intermetallic Nb2Ta4Mo3 in P-3m1; HSE06; density of states within about 0.2 eV of the Fermi level 0.754 states/eV per atom
intermetallic Zr2NiPb in P21/m; r2SCAN; density of states within about 0.2 eV of the Fermi level 0.889 states/eV per atom
calcium zinc gallium silicide CaZnGa2Si in Imm2; rSCAN; density of states within about 0.2 eV of the Fermi level 0.193 states/eV per atom
lutetium titanium silicide LuTiSi in P4/nmm, lattice fixed to that of LuTiGe; PBEsol; density of states within about 0.2 eV of the Fermi level 0.899 states/eV per atom; Drude plasma energy (mean over directions) 2.672 eV; Drude plasma energy (in the basal plane) 3.006 eV; Drude plasma energy (along c) 1.828 eV; resistivity times mean free path, ρλ (mean over directions) 18.92 10⁻¹⁶ Ω m²; resistivity times mean free path, ρλ (in the basal plane) 15.05 10⁻¹⁶ Ω m²
zirconium hafnium aluminum carbide Zr3Hf2AlC2 in P3m1, lattice fixed to that of Zr3Ta2AlC2; HSE06; density of states within about 0.2 eV of the Fermi level 0.294 states/eV per atom
W4NiGaC2 in P-6m2; vdW-DF-cx (remark: doubtful: the average over energy may be far from the value at the Fermi level itself, and can even change the other way); density of states within about 0.2 eV of the Fermi level 0.680 states/eV per atom
intermetallic ZrIn2Al in I-4m2; LAK; density of states within about 0.2 eV of the Fermi level 0.345 states/eV per atom; mean Fermi velocity 6.522 10⁵ m/s
intermetallic Au3Cu in Pm-3m, under biaxial strain of -2% in the (110) plane; mBEEF (remark: doubtful: the k-mesh, or the interpolation on it, may be too coarse); density of states within about 0.2 eV of the Fermi level 0.268 states/eV per atom; mean Fermi velocity 8.848 10⁵ m/s
intermetallic VAu4 in I4/mmm, under biaxial strain of +3% in the (001) plane; LDA (VWN); density of states within about 0.2 eV of the Fermi level 0.670 states/eV per atom
hafnium aluminum sulfide HfAlS in P4/nmm; WC; density of states within about 0.2 eV of the Fermi level 0.337 states/eV per atom
intermetallic LaAuGa6 in P4/mmm, under biaxial strain of +2% in the (100) plane; r²SCAN+rVV10; density of states within about 0.2 eV of the Fermi level 0.243 states/eV per atom
tantalum ruthenium silicide TaRu5Si4 in P4/mmm, under biaxial strain of +1.5% in the (110) plane; optB88-vdW; density of states within about 0.2 eV of the Fermi level 0.403 states/eV per atom; mean in-plane stress, positive in tension 4.102 GPa
rock-salt hafnium(IV) carbide in Fm-3m, under uniaxial strain of +1.5% in the [110] direction, other dimensions fixed; rVV10; density of states within about 0.2 eV of the Fermi level 0.143 states/eV per atom; Drude plasma energy (mean over directions) 3.498 eV; resistivity times mean free path, ρλ (mean over directions) 27.61 10⁻¹⁶ Ω m²; energy relative to the unstrained cell 3.975 meV/atom; uniaxial stress, positive in tension 6.707 GPa
calcium silver silicide CaAg3Si2 in Cmmm; vdW-DF2; density of states within about 0.2 eV of the Fermi level 0.443 states/eV per atom
cobalt aluminum germanide Co5Al4Ge in P4/mmm; PBEsol; density of states within about 0.2 eV of the Fermi level 0.521 states/eV per atom; spin polarisation near the Fermi level 26.70 %; shear modulus (Hill average) 97.24 GPa; Young's modulus (Hill average) 249.6 GPa; elastic constant C11 289.4 GPa; elastic constant C12 142.2 GPa
molybdenum ruthenium germanide MoRu3Ge2 in P4/mmm; SG4; density of states within about 0.2 eV of the Fermi level 0.546 states/eV per atom; shear modulus (Hill average) 115.1 GPa; Young's modulus (Hill average) 302.2 GPa; elastic constant C11 457.0 GPa; elastic constant C12 140.2 GPa; elastic constant C13 206.0 GPa
intermetallic HfRuGa5 in P4/mmm; LDA; density of states within about 0.2 eV of the Fermi level 0.376 states/eV per atom
strontium cobalt gold phosphide Sr2CoAuP2 in P-6m2; WC; density of states within about 0.2 eV of the Fermi level 0.562 states/eV per atom
intermetallic ScIr2Ga in Fm-3m, +2% biaxial (110) strain at constant perpendicular cell length; PBEsol; density of states within about 0.2 eV of the Fermi level 0.131 states/eV per atom; energy relative to the unstrained cell 17.23 meV/atom; mean in-plane stress, positive in tension 8.857 GPa
intermetallic La4Mg3Ga in R-3m; r²SCAN+SOC; density of states within about 0.2 eV of the Fermi level 1.051 states/eV per atom
ZnAsP in Cm; vdW-DF3-opt2; density of states within about 0.2 eV of the Fermi level 0.348 states/eV per atom; mean Fermi velocity 8.433 10⁵ m/s
intermetallic Y2Pt2In in Immm; r2SCAN; density of states within about 0.2 eV of the Fermi level 0.522 states/eV per atom; Drude plasma energy (mean over directions) 4.172 eV; resistivity times mean free path, ρλ (mean over directions) 16.39 10⁻¹⁶ Ω m²
Ga2Al2N3As in P3m1, +3% biaxial strain in the (0001) plane, other dimensions held; rMS-RPBEl; density of states within about 0.2 eV of the Fermi level 0.105 states/eV per atom; energy relative to the unstrained cell 21.10 meV/atom; mean in-plane stress, positive in tension 7.563 GPa
potassium titanium niobium oxide K2TiNbO6 in Fm-3m; HSE12s; density of states within about 0.2 eV of the Fermi level 0.417 states/eV per atom
TaNb2S2Se4 in P3m1; HSE06; density of states within about 0.2 eV of the Fermi level 0.514 states/eV per atom
lanthanum gold zinc silicide La2AuZnSi2 in P-6m2; LDA; density of states within about 0.2 eV of the Fermi level 0.897 states/eV per atom
Zr4CSb2P in P-3m1; rVV10; density of states within about 0.2 eV of the Fermi level 0.583 states/eV per atom
intermetallic Mg7In in Fm-3m; AM05; density of states within about 0.2 eV of the Fermi level 0.421 states/eV per atom
intermetallic HfZrCu2 in P4mm; LDA; density of states within about 0.2 eV of the Fermi level 0.546 states/eV per atom; mean Fermi velocity 5.103 10⁵ m/s
HfNbSe3Te in P3m1; r2SCAN; density of states within about 0.2 eV of the Fermi level 0.497 states/eV per atom
In2GaAsBi2 in Cm; WC; density of states within about 0.2 eV of the Fermi level 0.411 states/eV per atom
intermetallic NiInCu2 in I-4m2, lattice fixed to that of NiAgCu2; PBEsol; density of states within about 0.2 eV of the Fermi level 0.424 states/eV per atom; mean Fermi velocity 7.057 10⁵ m/s; largest spin moment on one atom 0.000 μB; Drude plasma energy (mean over directions) 7.086 eV; Drude plasma energy (in the basal plane) 6.572 eV; Drude plasma energy (along c) 8.016 eV